Calculated properties

Within r2SCAN, Y<sub>2</sub>WO<sub>6</sub> (#13) is found to have a largest principal value of the r2SCAN BTE lattice thermal conductivity tensor at 300 K of 5.70 W m-1 K-1.
Ba<sub>3</sub>Cu<sub>2</sub>O<sub>5</sub> (#71) was studied in r2SCAN, where its ΔE<sub>f</sub> equals -2.0 eV/atom.